We ran r2SCAN on SnPo (space group P213) and found that its density is 7.48 g/cm^3, its energy relative to competing phases is 43 meV/atom and its cohesive energy per atom is 2.81 eV/atom.